First-principles data

amorphous SiO2 with 4.1 OH per nm², Hf atom (in C12H28HfO4; bonded to 4 O, and to O of the surface) of reacted Hf(OiPr)4 (split into C9H21HfO3 (on O) and C3H7O (on Si)), coverage 0.34 per nm² | r2SCAN on r2SCAN+rVV10 geometries (remark: one small patch, and a learned potential made the glass; the surface is metastable, as it has a lower form; other products may be lower) | initial-state Bader charge of Hf (no core hole): 2.60 e | Bader atomic charge q(Hf) in the core-hole final state, hole charge counted: 2.75 e | core-hole-induced increase in the adsorbate's Bader electron count (overestimates CT): 0.19
amorphous In-Ga oxide (In:Ga = 1:1), O atom (bonded to 1 In and 2 Ga; 2.66 Å from the defect) at two interstitial H from a split H2 (charge 0; as one H on metal and a hydroxyl; the metals nearest to either H are In at 1.8 Å, Ga at 2.3 Å, In at 2.7 Å, In at 2.7 Å and In at 2.8 Å) | r²SCAN (remark: not checked against measurements; a learned potential made the glass; with the core hole its sign may differ) | initial-state O 1s core-level binding energy shift relative to the O average in the defect-free film: 0.46 eV | initial-state O 1s core-level binding energy shift relative to the same atom in the defect-free structure: 0.10 eV
F/H-terminated GaN(10-10) (one F per surface Ga, one H per surface N), etch step *GaF + HCl(g) → *GaF-Cl + H (on 1 N) (HCl splitting its H-Cl bond), 0.99 nm² cell | r2SCAN+rVV10 (remark: not checked against measurements; other bonds change too) | energy of the same dissociation from the separated reactants to its lowest product found, which may be bonded otherwise than in the equation: 0.06 eV
In-Ga-Zn oxide (amorphous, 2:3:1 metal atomic ratio), O atom (of a hydroxyl; neighbours Ga at 1.93 Å (which has 4 O), Ga at 2.17 Å (5 O); H at 0.971 Å; 0.97 Å from the defect) at interstitial H (charge +1; as a hydroxyl; nearest metals Ga at 2.4 Å, Ga at 2.7 Å, Ga at 2.7 Å, Ga at 3.4 Å and In at 3.5 Å) | r2SCAN with a full core hole (remark: such values missed their lab check; a learned potential made the glass) | E_onset(with defect) − E_onset(without defect) for the same atom's O K-edge absorption: 1.59 eV | O K-edge NEXAFS centroid shift referenced to the same atom without the defect: 0.69 eV
CuBe (Pm-3m), cleavage on the (111) plane, cut between atomic planes 0.77 Å apart, with Cu outermost on one side and Be on the other | r²SCAN | rigid-body separation energy E_sep at a crack opening of 1.4 Å: 3.276 J m⁻² | rigid-body separation energy E_sep at a crack opening of 1.9 Å: 4.030 J m⁻² | rigid-body separation energy E_sep at a crack opening of 2.6 Å: 4.599 J m⁻² | rigid-body separation energy E_sep at a crack opening of 3.6 Å: 4.905 J m⁻² | unrelaxed W_sep at large separation: 5.014 J m⁻²
β-Si3N4(10-10) surface with 4.5 NH2 groups and 4.5 NH groups per nm², etch step (*N)3Si(NH2) + HCl(g) → (*N)2SiCl(NH2) + *NH (HCl breaking the Si-N back bond), 1.32 nm² cell | transition-state theory on HSE06-D3(BJ)//r2SCAN+rVV10 with a ωB97M-V cluster correction (remark: r2SCAN+rVV10 missed its lab check on barriers; a higher saddle may lie on the way; a proton is already shared or passed in the adsorbed state; the saddle covers only a later part of the step) | base-10 logarithm of the first-order rate constant in s⁻¹ for reaction of the adsorbed reactant at 25 °C: -26.1 | base-10 logarithm of the first-order rate constant in s⁻¹ for reaction of the adsorbed reactant at 250 °C: -9.5 | base-10 logarithm of the first-order rate constant in s⁻¹ for reaction of the adsorbed reactant at 600 °C: -0.6
pristine (10-10) surface of wurtzite ZnO, ordered monolayer of the amine C12H27N (R-NH2 → RNH2*, R = dodecyl), 4.47 molecules per nm², 3 per cell | BEEF-vdW on rev-vdW-DF2 geometries (remark: not checked against measurements) | energy change per molecule on reaction of the gas with the uncoated surface (negative if energy is released): -1.69 eV
the aqueous conversion of [Hf(C6H5O)(OH)(H2O)6]²⁺ (dodecahedral, singlet, ligand bound by 1 phenolic O) to [Hf(C6H5O)(OH)(H2O)5]²⁺ (pentagonal bipyramidal, singlet, ligand bound by 1 phenolic O), balanced by liquid water; ligand, in any protonation state: phenolate | ωB97M-V/SMD//B3LYP-D4 with no outer waters (remark: not checked against measurements) | Gibbs energy change under standard-state conditions at 25 °C: 9.7 kJ/mol
non-crystalline In-Zn oxide of metal composition In:Zn = 1:5, O atom (bonded to 2 In and 3 Zn; 3.92 Å from the defect) at interstitial H (charge +1; as a hydroxyl; nearest metals Zn at 2.3 Å, Zn at 2.4 Å, In at 2.5 Å, In at 2.7 Å and Zn at 2.9 Å) | r²SCAN (remark: such values missed their lab check; a learned potential made the glass; the sign means little, as η is near 1) | ¹⁷O quadrupole coupling C_Q (eQV_zz/h): 0.97 MHz | ηQ: 0.95
clean (0001)-oriented α-Al2O3 surface, N atom (bonded to 2 C and Ta, and to Al of the surface; N-C 1.48 to 1.49 Å, N-Ta 2.44 Å, N-surface Al 1.94 Å) of intact adsorbed Ta(NMe2)5, coverage 0.73 per nm² | HSE06 ΔSCF on r2SCAN+rVV10 geometries (remark: its lab check passed, but had no case like this; partly dissociated, with a bond stretched by over 18%; at best metastable, as a reacted form is lower) | N 1s binding energy (referenced to the vacuum level of the adsorbate-free surface, calibrated to one measured line): 403.51 eV
fcc Ni, vanadium–vacancy pair moving on the Ni sublattice, path: the lowest for long-range travel | RPBE (remark: this method missed its lab check) | activation volume for migration (positive when the barrier increases with pressure): 2.0 Å^3 | strain derivative of the migration barrier for biaxial strain in the (111) plane (tensile positive), minimum over orientations: -35 meV/% | rate of change of the diffusion barrier with equibiaxial tensile strain in the (111) plane, highest value over orientations: -27 meV/% | minimum strain derivative of the migration barrier over orientations, uniaxial stress along [100] (tensile strain positive): -78 meV/% | highest change in migration barrier per unit tensile strain over all orientations, uniaxial stress along [100]: 36 meV/%
cubic ZrN (Fm-3m), random distribution of Cu on the Zr sublattice, 2.9 per 100 lattice sites, or 6% of the Zr sites | r2SCAN on PBEsol geometries | N(EF): 0.30 states/(eV atom)
cubic Mo (Im-3m), bound vacancy–iodine pair, I next to 14 Mo, including the vacancy's formation, I taken from I2 gas | PBEsol on rescaled r2SCAN geometries (remark: not checked against measurements) | solution energy without ZPE correction: 2.75 eV | ΔE_sol (with r2SCAN ZPE correction): 2.77 eV
rhombohedral NbLiO3 (R3c), Mn-on-Li substitution | r²SCAN (remark: this charge state isn't settled) | Bader charge of the Mn atom in charge state 0: 1.55 e | Bader charge of the Mn atom in charge state -2: 1.53 e
cubic Ru (Fm-3m), under a constant hydrostatic pressure of 4 GPa, in tension along [100], other stresses relaxed, stress and strain counted from the hydrostatic state | RPBE (remark: not checked against measurements; in r2SCAN an instability sets in before the peak) | ideal strength in tension (first peak of the true stress vs. strain curve): 46.7 GPa | critical engineering strain εc at peak tensile stress: 22.5 %
Nb (Im-3m), cleavage on the (111) plane, cut between atomic planes 0.95 Å apart | r²SCAN | bonds cut per unit area of the cleavage plane: 63.5 per nm² | longitudinal stiffness coefficient C_nnnn along the plane normal n: 188 GPa
ZrO2 (Pca21), interstitial Cl | HSE (remark: a lower state may be missing; a charge may not be stable; the carriers may be the host's own; the host's gap may be too narrow; this method missed its lab check) | (3-/4-) charge transition level above the VBM: 5.34 eV | (3-/4-) charge transition level below the CBM: 0.19 eV
hydroxylated m-HfO2(-111) (2.3 terminal + 2.3 bridging OH nm⁻²) after 4.6 nm⁻² OH → F exchanges, one impact of a neutral 50 eV Ar atom, incident along the normal, aimed at a point 0.1 Å from the highest Hf atom, on a line that passes 1.88 Å from F 0.6 Å above the top and 0.10 Å from Hf 0.4 Å below the top, slab at 0 K, at the moment of the greatest force on the projectile | r²SCAN (remark: not checked against measurements; the pseudopotentials make the closest collision's repulsion too high; one trajectory, not a mean) | system potential energy measured from that of the unperturbed target and the free projectile: 41.54 eV
exchange reaction TaF5(g) + In(CH3)3(g) → Ta(CH3)F4(g) + In(CH3)2F(g) | CCSD(T)//ωB97X-D3(BJ) (remark: not checked against measurements) | enthalpy change from reactants to products at 298 K: 49.1 kJ/mol
RuO3(OH)(ads) → RuO3(ads) + OH(ads) on mixed-terminated (Al/Ru) RuAl(110) | harmonic transition-state theory on r2SCAN+rVV10//rev-vdW-DF2 (remark: the same calculation in rev-vdW-DF2 missed its lab check on barriers; the slab's lower magnetic state isn't used; further bonds break past the saddle) | log₁₀ of the forward rate constant kf (s⁻¹) at 200 °C: 11.5 | log₁₀ of the forward rate constant kf (s⁻¹) at 300 °C: 11.7 | log₁₀ of the forward rate constant kf (s⁻¹) at 400 °C: 11.9 | lg(k_rev/s⁻¹) at 300 °C, site-normalised, unit coverages: 9.9
AlN(10-10), with one NH2 on each top Al and one H on each top N, O atom (in C5H7O2, which has no bond to the surface; bonded to C; accepting 3 H bonds from N; one of 2 alike) of reacted acetylacetone (enol) (split into C5H7O2 (with no bond to the surface) and H (on N)), coverage 1.08 per nm² | r2SCAN ΔSCF on r2SCAN+rVV10 geometries (remark: its lab check passed, but had no case like this; other products may be lower) | O 1s binding energy (referenced to the vacuum level of the adsorbate-free surface, calibrated to one measured line): 534.92 eV
antipolar orthorhombic (Pbca) Hf0.5Zr0.5O2 co-doped with 6.25 cat.% Al and 3.12 cat.% W, stress-free, one quasi-random Zr15Hf14Al2WO64 cell | r²SCAN (remark: not checked against measurements) | shortest edge length of the pseudo-cubic unit cell: 4.996 Å | intermediate pseudo-cubic cell parameter: 5.062 Å | longest pseudocubic lattice constant: 5.219 Å
hydroxylated anatase TiO2 (001) facet with 4.7 singly coordinated OH groups per nm², Cl atom (bonded to Si, and to Ti of the surface; accepting an H bond from O; one of 2 alike) of intact adsorbed Si(nPr)Cl3, coverage 0.78 per nm² | r2SCAN+rVV10 (remark: the real surface's full reconstruction is left out) | length of the Cl–Si bond: 2.36 Å | d(Cl–Ti_surf): 2.62 Å | H-bond distance as acceptor, measured to the H on the donor O: 2.24 Å | height along the surface normal, measured from the adsorbate-free slab's topmost heavy atom: 0.9 Å
sphalerite-type CdTe, interstitial Na atom | HSE (remark: a lower state may be missing; this method missed its lab check) | q_max (stable charge states): 1 e | lowest stable charge state q: 0.00 e
Si(110) surface with all other sites capped by H, band of the umbrella of CH3 bonded to Si (one mode per cell) at the reacting site after the step Ga(CH3)3(g) → Ga(CH3)2* + CH3* (at two bonded surface atoms (bare Si and bare Si)), 1.3 nm² cell | GGA-PBEsol (remark: not checked against measurements; the product may have lower forms) | IIR per cell (E ⊥ surface): 5.0 km/mol
the aqueous cleavage of the Si-Br bond of Si(SiH3)3-Br (a cluster model of silicon after a halogen's etch) by water, 6 further explicit waters, in pure water, associative path | PBE0-D3(BJ)/SMD//B3LYP-D4 (remark: this method missed its lab check; rough, as its top isn't a saddle) | ΔG‡ at 25 °C (maximum rise in G from the reactants or any prior minimum): 27.6 kJ/mol | log10 of the per-bond transition state theory rate in s⁻¹ at 25 °C in pure H2O: 8.0
BH2(ads) on Rh(111) with an initial acetylacetonate coverage of 1.9 per nm², 1.57 nm² cell, acac: acetylacetonate | RPBE//rev-vdW-DF2 (remark: the same calculation in rev-vdW-DF2 missed its lab check on clean surfaces; the clean surface's cell may differ in width) | weakening of adsorption relative to the clean surface (positive if weaker): 0.19 eV
one S atom on freestanding graphene with an SW defect, at the transition state for passing through | rev-vdW-DF2 on r2SCAN+rVV10 geometries (remark: bonds of the sheet break open; the atom heals the defect) | size of the largest atomic magnetic moment antiparallel to the main moment, integrated over its PAW sphere: 0.34 μ_B | max. local moment magnitude (PAW sphere): 0.44 μ_B
non-crystalline In-Zn oxide of metal composition In:Zn = 1:2, O atom (bonded to 2 In and 2 Zn; to 2 In and 3 Zn without the defect; 2.87 Å from the defect) at an O vacancy holding two H (charge 0; as two H on metals; the missing O was bonded to 2 In and 2 Zn; nearest metals In at 2.1 Å, Zn at 2.2 Å, Zn at 2.4 Å, In at 2.8 Å and Zn at 3.0 Å) | r²SCAN (remark: not checked against measurements; a learned potential made the glass; includes a lasting rearrangement of the glass; with the core hole its sign may differ) | initial-state O 1s core-level binding energy shift relative to the O average in the defect-free film: 0.18 eV | initial-state O 1s core-level binding energy shift relative to the same atom in the defect-free structure: 0.27 eV
breaking of the Si-O bond in a cluster model of SiO2, SiF3-OSiH3, by H3PO4 with H3O⁺ participation in the aqueous phase, 3 further explicit waters, etchant at 1 mol/L, its parts already together, associative path | LC-ωPBE-D3(BJ)/SMD//B3LYP-D4 (remark: this method missed its lab check) | ΔG of the reactant complex vs. separated reactants (25 °C): 34.6 kJ/mol | activation free energy from the separated reactants to the first transition state (Si–O bond formation) at 25 °C: 43.5 kJ/mol | ΔG of the first intermediate (adduct) vs. separated reactants at 25 °C: 22.5 kJ/mol | relative Gibbs energy of TS2 (hydrogen transfer, 25 °C, separated reactants as zero): 41.1 kJ/mol | free energy of intermediate 2 (an adduct) with respect to the isolated reactants at 25 °C: 40.3 kJ/mol | ΔG of the product complex vs. separated reactants (25 °C): 32.3 kJ/mol
interstitial H in amorphous In-Sn oxide (In:Sn = 9:1), 153-atom sample no. 1 | HSE06 (relaxed in HSE06) (remark: a learned potential made the glass; the activation energy is too high, to judge by measurements on In-Ga-Zn oxides) | percolation barrier for migration, referenced to the deepest site, charge +1: 1.42 eV
aqueous-phase reaction Si(OH)3-Si(GeH3)3 + H2O (Si–Si cleavage, SiGe cluster model), 3 further explicit waters, in pure water, direct path with no adduct | PBE0-D3(BJ)/SMD//B3LYP-D4 (remark: this method missed its lab check) | ΔG‡ at 25 °C (maximum rise in G from the reactants or any prior minimum): 81.4 kJ/mol | log10 of the per-bond transition state theory rate in s⁻¹ at 25 °C in pure H2O: -1.5